First-principles data

Within BLYP, ordered Zn0.25Cd0.75S [P63mc, no. 186] (remark: doubtful: it includes the strain energy of another functional's geometry) is found to have a mixing enthalpy with respect to P63mc CdS and P63mc ZnS of 8.142 meV atom⁻¹.

ordered Zn0.75Cd0.25S [P63mc, no. 186] was studied in mBEEF (remark: doubtful: it includes the strain energy of another functional's geometry), where its mixing enthalpy with respect to P63mc CdS and P63mc ZnS equals 12.75 meV atom⁻¹.